Simulation summary

DFT (r2SCAN) run on Si dangling bond back-bonded to two Si and one O near the HfSiO4/Si(001) interface, 0.7 Å into the Si from interface 1, the upper (001) face of Si against HfSiO4, total charge +1, reaction: Si-H + H on an anion → bare Si + H2 (remark: one path at one site in one model; the same calculation in HSE06 missed its lab check) finished: reverse barrier = 0.13 eV
RPBE//r2SCAN+rVV10 run on bare α-quartz SiO2(0001), closed by siloxane bridges, etch step (*O)4Si + HF(g) → (*O)3SiF + *OH (HF breaking the Si-O back bond), 1.44 nm² cell (remark: r2SCAN+rVV10 missed its lab check on barriers; a higher saddle may lie on the way; any barrier to the etchant's arrival is left out) finished: reverse barrier = 0.65 eV
r2SCAN+rVV10 run on (110) surface of zinc-blende ZnS with a H2S coverage of one per top Zn, one third of it dissociated into SH and H, etch step *Zn + *SH + HF(g) + H2O(g) → *Zn-F + H2O(g) + H2S(g) (HF turning SH into H2S, with H2O as the proton's relay), simulation cell with a 1.22 nm² cross-section parallel to the surface (remark: not checked against measurements; a lower path may exist; the product is barely a minimum; the reference surface relaxed to a lower form) finished: reverse barrier (from the adsorbed products) = 0.00 eV
r2SCAN+rVV10 run on β-Si3N4(0001) with mixed NH2 (6.0 per nm²) and NH (6.0 per nm²) termination, reaction N-H* + VCl4 → N-VCl3* + HCl (first ligand exchange), cell cross-section 1.50 nm² parallel to the surface (remark: this method missed its lab check on barriers; a lower path may exist; other bonds change too) finished: reverse barrier (from the adsorbed products) = 1.12 eV
rev-vdW-DF2//r2SCAN+rVV10 run on Cl/Si(001)-(2×1), Cl-covered everywhere but the reaction site, reaction BH3(g) → BH2* + H* (dissociative adsorption) at the two atoms of one dimer (bare Si and bare Si), cell cross-section 2.36 nm² parallel to the surface (remark: r2SCAN+rVV10 missed its lab check on barriers; a higher saddle may lie on the way; the saddle covers only a later part of the step; the saddle covers only part of the step) finished: reverse barrier = 0.07 eV
hybrid DFT (HSE06) run on near-interface As dangling bond with two As-Ga back bonds in Al2O3/As-terminated GaAs(001), 0.7 Å into the GaAs from interface 1, the upper As-terminated (001) face of GaAs against Al2O3, total charge 0, reaction: among the atoms of As-H + HF, a step that breaks As-H and F-H and forms As-As and H-H (remark: one path at one site in one model; a more direct path may be much lower; a doubtful saddle; no saddle lies above both ends; not checked against measurements) finished: reverse barrier = 1.35 eV
RPBE//r2SCAN+rVV10 run on amorphous Ta2O5 surface bearing 4.7 OH per square nanometre, etch step *Ta + *OH + HCl(g) → *Ta-Cl + H2O(g) (HCl turning OH into H2O), simulation cell with a 1.27 nm² cross-section parallel to the surface (remark: not checked against measurements; a barrierless path may exist; a higher saddle may lie on the way; one patch of a glass that a learned potential made; the saddle covers only a later part of the step; the saddle covers only part of the step; the surface is metastable, as it has a lower form) finished: reverse barrier (from the adsorbed products) = -0.01 eV
r2SCAN+rVV10 run on amorphous Si2N2O with 1.7 NH2, 3.4 OH and 3.4 NH per nm², etch step (*N)(*O)2SiF + HF(g) + NH3(g) → (*N)(*O)SiF2 + *OH + NH3(g) (HF breaking the Si-O back bond, with NH3 as the proton's relay), at the Si that starts bonded to F at 1.59, O at 1.62, O at 1.62 and N at 1.70 Å, whose 1.62 Å bond breaks, 1.18 nm² cell (remark: this method missed its lab check on barriers; a higher saddle may lie on the way; its edge-sharing tetrahedra may be unusually reactive; one patch of a glass that a learned potential made; one site of one small amorphous model; the saddle covers only a later part of the step; the saddle covers only part of the step; the surface is metastable, as it has a lower form) finished: reverse barrier (from the adsorbed products) = 0.31 eV